Computed values

At the DD-PBE0 on HSE06 geometries level, a C atom occupying an O lattice site in polar orthorhombic HfO2 [Pca21, No. 29] (charge +3, spin 1/2, on the O site with 4 Hf at a mean 2.18 Å, about C1 symmetry, nucleus: Hf with 7 O at 2.02 to 2.28 Å, 3.21 Å from the atom with the most spin) (remark: the electron may be partly the host's own) shows a local spin population from Voronoi analysis of 0.011 electrons.
At the r²SCAN on HSE06 geometries level, interstitial H in beta-Si3N4 (charge 0, spin 1/2, about C3h symmetry, nucleus: Si with 4 N at 1.73 to 1.74 Å, 3.96 Å from the atom with the most spin, mean of 6 alike) (remark: this charge is never the stable one) shows a local spin population from Voronoi analysis of 0.000 electrons.
At the DD-PBE0 on HSE06 geometries level, a Cu atom occupying a Si lattice site in alpha-quartz SiO2 (charge -2, spin 1/2, about C2 symmetry, nucleus: Si with 4 O at 1.55 to 1.65 Å, 3.12 Å from the atom with the most spin, mean of 2 alike) shows a local spin population from Voronoi analysis of 0.002 electrons.
According to r²SCAN on HSE06 geometries, O on C's site in 4H-SiC [P63mc] (4H polytype, charge +1, spin 1/2, on the hexagonal site of C, about Cs symmetry, nucleus: C with 4 Si at 1.88 to 1.90 Å, 4.59 Å from the atom with the most spin, mean of 2 alike) has a local spin population from Voronoi analysis of 0.012 electrons.
At the r²SCAN on HSE06 geometries level, B on Si's site next to a vacancy of Si in diamond cubic Si [Fd-3m] (charge 0, spin 1/2, about Cs symmetry, nucleus: Si with 4 Si at 2.36 Å, 3.81 Å from the atom with the most spin) shows a local spin population from Voronoi analysis of 0.035 electrons.